Compound  System  Method  Remark  Anharmonic wavenumber ν̃_anh (Morse approximation) [1/cm]
β-phase Si$_{3}$N$_{4}$ (0001) surface with areal densities of 6.0 NH$_{2}$/nm² and 6.0 NH/nm²  band of the N-H stretch of hydrogen-bonded NH bonded to two Si (one mode per cell) at the reacting site after the step N-H* + SiMe3(NMe2) → N-SiMe2(NMe2)* + CH4, 1.5 nm² surface cell  r2SCAN+rVV10  such values missed their lab check in r2SCAN+rVV10; the product may have lower forms; rough for a hydrogen-bonded group  3140
hydroxylated α-Al2O3(0001), with 15.3 bridging OH per nm²  band of the O-H stretch of hydrogen-bonded OH bonded to two Al (one mode per cell) at the reacting site before the step O-H* + MoF6 → O-MoF5* + HF, 1.4 nm² cell  r2SCAN+rVV10  such values missed their lab check in r2SCAN+rVV10; rough for a hydrogen-bonded group  3375
OH-terminated α-cristobalite SiO$_{2}$(101) with 4.9 single Si-OH groups per nm²  band of the O-H stretch of weakly hydrogen-bonded OH bonded to Si (one mode per cell) at the reacting site after the step O-H* + GaMe3 → O-GaMe2* + CH4, 1.6 nm² surface cell  r2SCAN+rVV10  such values missed their lab check in r2SCAN+rVV10; the product may have lower forms; rough for a hydrogen-bonded group  3430
Si(100)-(2×1) with 0.5 ML NH$_{2}$ and 0.5 ML H (one of each on every dimer, NH$_{2}$ all on one side of the row)  band of the antisymmetric N-H stretch of weakly hydrogen-bonded NH2 bonded to Si (one mode per cell) at the reacting site after the step N-H* + MoO2Cl2 → N-MoO2Cl* + HCl, 1.2 nm² surface cell  r2SCAN+rVV10  the product may have lower forms; rough for a hydrogen-bonded group  3450
NH$_{2}$/H-terminated AlN(10-10) (one NH$_{2}$ on each surface Al, one H on each surface N)  band of the antisymmetric N-H stretch of weakly hydrogen-bonded NH2 bonded to Al (6 modes per cell) at the reacting site before the step N-H* + MoO2Cl2 → N-MoO2Cl* + HCl, 0.9 nm² surface cell  r2SCAN+rVV10  rough for a hydrogen-bonded group  3395
OH-covered β-Ga$_{2}$O$_{3}$(010) with 5.8 terminal OH nm⁻² and 5.8 bridging OH nm⁻²  band of the O-H stretch of hydrogen-bonded OH bonded to two Ga (the 3rd highest in wavenumber of 4 such; 2 modes per cell), 1.4 nm² surface cell  r2SCAN+rVV10  such values missed their lab check in r2SCAN+rVV10; noisy force constants; rough for a hydrogen-bonded group  2997
Ge(100)-(2×1) with 0.5 ML OH and 0.5 ML H (one of each on every dimer, OH all on one side of the row)  band of the O-H stretch of hydrogen-bonded OH bonded to Ge (one mode per cell) at the reacting site after the step O-H* + Hf(NEtMe)4 → O-Hf(NEtMe)3* + HNEtMe, 1.3 nm² surface cell  r2SCAN+rVV10  the product may have lower forms; rough for a hydrogen-bonded group  2955
GaN(0001) slab with its topmost Ga atoms present as 75% Ga–NH$_{2}$ and 25% Ga–NH$_{3}$  band of the N-H stretch of hydrogen-bonded NH3 bonded to Ga (the 2nd highest in wavenumber of 3 such; 3 modes per cell), 1.0 nm² surface cell  r2SCAN+rVV10  the slab has an unscreened polarization field; rough for a hydrogen-bonded group  2918
hydroxylated bixbyite-phase In$_{2}$O$_{3}$(111) with 3.4 × 10¹⁴ bridging OH per cm²  band of the O-H stretch of weakly hydrogen-bonded OH bonded to three In (the higher in wavenumber of 2 such; one mode per cell) at the reacting site after the step O-H* + HfCl4 → O-HfCl3* + HCl, 1.8 nm² surface cell  r2SCAN+rVV10  such values missed their lab check in r2SCAN+rVV10; the product may have lower forms; rough for a hydrogen-bonded group  3446
ZrO$_{2}$(-111) (monoclinic, hydroxylated, terminal OH 2.3/nm², bridging OH 2.3/nm², H$_{2}$O 2.3/nm²)  band of the O-H stretch of hydrogen-bonded OH bonded to two Zr (3 modes per cell), 1.3 nm² surface cell  r2SCAN+rVV10  such values missed their lab check in r2SCAN+rVV10; rough for a hydrogen-bonded group  3328
hydroxylated MgO(111), with 13.1 bridging OH per nm²  band of the O-H stretch of weakly hydrogen-bonded OH bonded to three Mg (3 modes per cell) at the reacting site after the step O-H* + HfCl4 → O-HfCl3* + HCl, 0.9 nm² surface cell  r2SCAN+rVV10  such values missed their lab check in r2SCAN+rVV10; the product may have lower forms; rough for a hydrogen-bonded group  3506
hydroxylated rutile SnO2(110), with 4.7 terminal OH and 4.7 bridging OH per nm²  band of the O-H stretch of hydrogen-bonded OH bonded to two Sn (6 modes per cell), 1.3 nm² surface cell  r2SCAN+rVV10  such values missed their lab check in r2SCAN+rVV10; rough for a hydrogen-bonded group  2617
hydroxylated monoclinic HfO$_{2}$(-111) slab carrying 2.3 bridging and 2.3 terminal OH groups per square nanometer  band of the O-H stretch of hydrogen-bonded OH bonded to two Hf (2 modes per cell) at the reacting site before the step O-H* + MoO2Cl2 → O-MoO2Cl* + HCl, 1.3 nm² surface cell  r2SCAN+rVV10  such values missed their lab check in r2SCAN+rVV10; rough for a hydrogen-bonded group  2811